PBE+D3(BJ) gives trigonal In3GaTeSeS2 in P3m1, No. 156 ((1,1) superlattice) an electron effective mass m* of 0.11 m_0.
rVV10 gives orthorhombic SnPbSSe in Pmn2_1, No. 31 ((4,4) superlattice) a harmonic mean of the directional hole effective masses of 0.258 m_0.
MS2 gives tetragonal Ti2CoCu in P4/nmm, No. 129 a density of states N(E) averaged over approximately E_F ± 0.4 eV of 0.714 states/eV per atom, a spin polarization near the Fermi level of -9.84 % and a maximum local spin moment of 1.528 μB.
SCAN predicts that a sheet of Bi2S3 (two layers, parallel, S over Bi) has a conduction band minimum below the vacuum level of 5.3 eV.
PBE0@PBE predicts that orthorhombic Y2TlInO2Se2 in Pmm2, No. 25 ((2,2) superlattice) has a calculated band-gap energy of 1.5 eV.
SevenNet-l3i5 (machine-learned potential) gives rhombohedral In2AlGaO6 in R3, No. 146 ((2,2) superlattice) a heat of formation of -1.9 eV atom⁻¹.
DFT (PBEsol) gives orthorhombic TaVCN in Pmn2_1, No. 31 ((1,1) superlattice) a heat of formation of -0.7 eV atom⁻¹.
optB86b-vdW predicts that a sheet of HfSTe (two layers, turned 180°, Te over Hf) (remark: doubtful) has a WF of 5.0 eV.
MACE-MPA-0 (machine-learned potential) predicts that monoclinic CoNiGeSi in Pm, No. 6 ((2,2) superlattice) has a polycrystalline shear modulus in the Voigt-Reuss-Hill approximation of 70.89 GPa and a VRH Young's modulus of 185.0 GPa.
In experiments on CrN (rock salt (B1), Fm-3m), the formation enthalpy is -28.2 kcal/mol, or -0.611 eV/atom (298 K). DFT (PBE) gives CrN in P63/mmc (remark: doubtful: it includes the strain energy of another functional's geometry) a heat of formation of -0.5 eV atom⁻¹.
DFT (LDA) predicts that a two-dimensional crystal of BiSbTe3 (bilayer, 180° twist, Te on top of Te) has a conduction band minimum below the vacuum level of 4.6 eV.
PBE+D2 predicts that a sheet of MoSe2 (two layers, turned 180°, Se over a hollow) has a conduction band minimum below the vacuum level of 3.9 eV.